DFT results

crystal & symmetry & system & theory & remark & energy of substitution [eV] \\
\hline
beta-aluminium fluoride & - & cadmium at the aluminum position (Cd(Al)) (site 1 of 2), 1 in 6 & PBEsol & doubtful & 8.99 \\
TaNb2CN2 & P3m1 & tin at the niobium position (Sn(Nb)) (next to 3 C and 3 N), 1 in 8 & SevenNet-0 (machine-learned potential) & - & 3.72 \\
Ga3AsSb2 & P3m1 & zinc at the gallium position (Zn(Ga)) (next to 4 Sb), 1 in 12 & PBE & - & 0.35 \\
ZrSn2S4Se2 & P3m1 & hafnium at the zirconium position (Hf(Zr)), 1 in 4 & MACE-MPA-0+D3(BJ) (machine-learned potential) & - & -0.11 \\
boron arsenide & - & germanium at the boron position (Ge(B)) in a sheet, 1 in 16 & SevenNet-0 (machine-learned potential) & - & -0.88 \\
TaW3S6Te2 & P3m1 & antimony at the tellurium position (Sb(Te)) (9-fold site), 1 in 6 & MACE-MPA-0 (machine-learned potential) & doubtful: it includes the strain energy of another functional's geometry & 0.31 \\
ordered Ge0.25Si0.75 & P-4m2 & phosphorus at the silicon position (P(Si)) (next to 4 Si), 1 in 24 & PBEsol & - & 0.25 \\
ordered MoS1.5Se0.25Te0.25 & P3m1 & phosphorus at the sulfur position (P(S)) (site 5 of 6), 1 in 18 & PBE+D3(BJ) & - & 1.64 \\
tin carbide & Fm-3m & lithium at the tin position (Li(Sn)), 1 in 16 & PBE & - & -0.22 \\
ordered Ge1.5Si1.5N4 & R3 & aluminum at the silicon position (Al(Si)), 1 in 6 & LDA & doubtful: it includes the strain energy of another functional's geometry & 0.91 \\
ordered Mg0.5Zn0.5O & Cm & yttrium at the magnesium position (Y(Mg)) (site 1 of 2), 1 in 9 & PBEsol & - & -0.58 \\
ordered In0.5Ga0.5S0.75Se0.25 & Pm & lead at the indium position (Pb(In)) (next to 1 Ga, 2 S and 1 Se), 1 in 8 & PBE & - & 1.15 \\
copper gallium telluride & R3m & lead at the copper position (Pb(Cu)), 1 in 7 & PBE & doubtful: it includes the strain energy of another functional's geometry & 0.77 \\
Ge2SiC & P3m1 & magnesium at the silicon position (Mg(Si)), 1 in 9 & PBEsol & - & 0.65 \\
HfWCN & P3m1 & niobium at the hafnium position (Nb(Hf)), 1 in 9 & r2SCAN & - & 0.09 \\
Pb3SSeTe & P3m1 & phosphorus at the tellurium position (P(Te)), 1 in 4 & PBE & doubtful & 1.59 \\
Ti2HfCN2 & P3m1 & W substituting for Hf, 1 in 4 & r2SCAN & doubtful: it includes the strain energy of another functional's geometry & 2.87 \\
ordered BaZr0.5Ti0.5O3 & P4mm & tantalum at the titanium position (Ta(Ti)), 1 in 4 & PET-OMat-S (machine-learned potential) & - & 0.17 \\
NbSn2S6 & P-3m1 & selenium at the sulfur position (Se(S)) (site 1 of 3), 1 in 24 & LDA & doubtful: it includes the strain energy of another functional's geometry & 0.41 \\
layered perovskite potassium tetrafluoronickelate(II) & - & magnesium at the nickel position (Mg(Ni)), 1 in 4 & r2SCAN & doubtful: it includes the strain energy of another functional's geometry & -4.64 \\
ordered W0.25Mo0.75S2 & Pmm2 & antimony at the molybdenum position (Sb(Mo)) (site 3 of 3), 1 in 6 & r2SCAN+rVV10 & doubtful: it includes the strain energy of another functional's geometry & 5.87 \\
MoSTe & P6_3mc & tungsten at the molybdenum position (W(Mo)), 1 in 8 & PBE & doubtful: it includes the strain energy of another functional's geometry & 0.38 \\
ordered Mg2Si0.5Ge0.5 & P4/mmm & copper at the magnesium position (Cu(Mg)), 1 in 16 & PBEsol & doubtful: it includes the strain energy of another functional's geometry & 1.26 \\
TiMo3Al2C2 & P3m1 & phosphorus at the carbon position (P(C)) (next to 3 Mo and 3 Ti), 1 in 8 & PET-OMat-S (machine-learned potential) & - & 1.48 \\
ordered Ge0.3Si0.7 & Cm & aluminum at the germanium position (Al(Ge)) (site 2 of 2), 1 in 9 & PBEsol & doubtful: it includes the strain energy of another functional's geometry & 0.73 \\
cubic gallium nitride & - & tin at the gallium position (Sn(Ga)), 1 in 16 & PBEsol+D3(BJ) & doubtful: it includes the strain energy of another functional's geometry & 2.30 \\
ordered IrIn1.25Ga0.75 & P-43m & germanium at the gallium position (Ge(Ga)), 1 in 6 & PET-OMat-S (machine-learned potential) & - & 0.21 \\
trigonal barium disilicide & - & potassium at the barium position (K(Ba)), 1 in 9 & LDA & doubtful: it includes the strain energy of another functional's geometry & 1.44 \\
NbMoSe2Te2 & P-6m2 & antimony at the niobium position (Sb(Nb)), 1 in 4 & r2SCAN & doubtful: it includes the strain energy of another functional's geometry & 3.47 \\
Na2HCl & R-3m & selenium at the chlorine position (Se(Cl)), under -0.8% of biaxial strain in the (0001) plane ({111} on the underlying cubic axes), 1 in 7 & PW91 & doubtful: it includes the strain energy of another functional's geometry & 3.43 \\
ordered W0.25Mo0.75Se0.5Te1.5 & P3m1 & sulfur at the selenium position (S(Se)) (next to 3 W), 1 in 6 & MACE-MPA-0 (machine-learned potential) & doubtful: it includes the strain energy of another functional's geometry & -0.09 \\
ordered Ga2.5Al0.5N2As & P3m1 & carbon at the nitrogen position (C(N)) (site 2 of 4), 1 in 12 & LAK & doubtful: it includes the strain energy of another functional's geometry & 0.86 \\